Simulation summary

We ran r2SCAN on Dy₃Mg₁₃ (Pm-3m) and found that its mean linear thermal expansion at 300 K in the full quasi-harmonic approximation by r2SCAN is 19.9 10⁻⁶/K and its share of the positive part of the expansion at 300 K that modes with a negative Grüneisen parameter cancel, by r2SCAN is 0.00 %.

When the (211) surface of CaInSe₂ (Fd-3m) is calculated with r²SCAN+rVV10, the surface energy is 0.41 J/m2.

When LaWB₄ (Pbam) (temperature: 300, mass of: B, mass: 30.0) is calculated with Boltzmann equation in the hybrid HSE06, with B's mass set to 30, the mean lattice thermal conductivity at 300 K by the Boltzmann equation in HSE06, with one element's mass changed is 19.70 W/(m K), the lattice thermal conductivity in its best direction at 300 K by the Boltzmann equation in HSE06, with one element's mass changed is 26.99 W/(m K), the lattice thermal conductivity in its worst direction at 300 K by the Boltzmann equation in HSE06, with one element's mass changed is 14.62 W/(m K), the ratio of the best direction's lattice thermal conductivity to the worst's at 300 K by the Boltzmann equation in HSE06, with one element's mass changed is 1.85, the mean lattice thermal conductivity with one isotope of each element at 300 K by the Boltzmann equation in HSE06, with one element's mass changed is 20.50 W/(m K) and the mean width of the phonons, as a share of their frequency, at 300 K by the Boltzmann equation in HSE06, with one element's mass changed is 0.37 %.

When RuBe₃ (I4/mmm) is calculated with r2SCAN, the magnetic moment is 0.00 μB/atom.

When Cd₃ZnGe₂Te₄Se₂ (R3m) is calculated with r²SCAN+rVV10, the magnetic moment is 0.00 μB/atom.

When SrCa₃Al₄Si₄ (P-6m2) is calculated with r2SCAN, the bulk modulus is 59 GPa.

When the (001) surface of Hf3Te2 (I4/mmm) is calculated with r²SCAN+rVV10, the work function is 4.09 eV.

When MoO₂Cl₂ (Cmc2₁) is calculated with an independent-particle absorption spectrum (r²SCAN, shifted to HSE06's gap), the theoretical height of the onset of absorption above the band gap is 0.06 eV, the birefringence at 589 nm is 0.407 and the refractive index at 589 nm is 2.25.

We ran r2SCAN on Os₃GaAlSi₃ (P-1) (temperature: 300) and found that its lattice thermal conductivity along c at 300 K by the Boltzmann equation in r2SCAN is 8.15 W/(m K).

Experiment gives RuP4 (P21/c) a band gap of 0.38 eV (r, CdP4 type, powder, 300 to 500 K, thermal gap, twice the resistivity activation energy, resistivity vs temperature). When α-RuP₄ (P2₁/c) is calculated with HSE06, the theoretical band gap is 1.50 eV.

We ran TASK on GaAlGeSiAs₂ (P6₃mc) and found that its theoretical excess of the least direct gap over the band gap in TASK is 0.26 eV.

We ran r2SCAN on the (10-11) surface of NaTaO₂ (P-6m2) (remark: may be polar) and found that its surface energy is 1.74 J/m2.

We ran r²SCAN+D4 on Li2LuCu2Te4 (C2/m) and found that its bulk modulus is 31 GPa.

We ran r2SCAN on TbAlB₄ (P6/mmm) and found that its plasma energy in r2SCAN is 5.37 eV, its resistivity at 300 K of a square wire 8 nm wide in r2SCAN is 24.5 μΩ cm, its phonon-limited resistivity at 77 K by Ziman's formula in r2SCAN is 1.98 μΩ cm, its Drude lifetime of the electrons at 300 K in r2SCAN is 9.8 fs, its rise of the phonon-limited resistivity with temperature at 300 K is 0.446 % per K and its ratio of the highest to the lowest resistivity by direction in r2SCAN is 1.56.

When CuMnPt₂O₇ (P-1) is calculated with r²SCAN+U, the density is 8.98 g/cm³ and the energy above competing phases is 57 meV/atom.

When HfGeNbN₄ (C222₁) is calculated with r2SCAN, the density is 8.07 g/cm³, the cohesive energy is 6.12 eV/atom and the states at Fermi level is 0.151 per eV per atom.

When Fe₃Ge₄Sb₃ (Im-3m) is calculated with r2SCAN, the volume is 16.6 Å³/atom.

We ran Boltzmann equation in r²SCAN+U on Ni₅O₈ (P2/m) (temperature: 300) (remark: without scattering by spins) and found that its mean lattice thermal conductivity at 300 K by the Boltzmann equation in r2SCAN+U is 26.86 W/(m K), its lattice thermal conductivity in r2SCAN+U at 300 K in the worst direction is 4.69 W/(m K) and its ratio of the lattice thermal conductivity in r2SCAN+U at 300 K in the best direction to that in the worst is 11.9.

We ran r²SCAN+rVV10 on MoOS (R3m) and found that its bulk modulus is 83 GPa.

We ran r2SCAN on ZnBeTe2 (P-4m2) and found that its density is 5.36 g/cm³, its energy above competing phases is 19 meV/atom and its cohesive energy is 2.95 eV/atom.

When the (001) surface of Sr3AgHBrF3 (Pmmn) is calculated with r2SCAN, the surface energy is 0.09 J/m2.

When PbSi₂O₆ (C2/c) is calculated with r²SCAN+rVV10, the bulk modulus is 88 GPa.

When MgZn₂Al₂Ge₂ (P-3m1) is calculated with PBEsol, the bulk modulus is 64 GPa.

We ran r2SCAN on Y₈CuP₅S₃ (P6₃/mmc) and found that its ratio of the second-greatest to the greatest of the three principal plasma energies is 1, its share of sunlight that a flat surface absorbs is 56 %, its transmittance of daylight through a film 10 nm thick is 64 %, its plasmonic quality −ε1/ε2 at 633 nm is 0.00, its reflectance at 633 nm is 25 % and its contrast of the reflectance between polarisations at 633 nm is 10 points.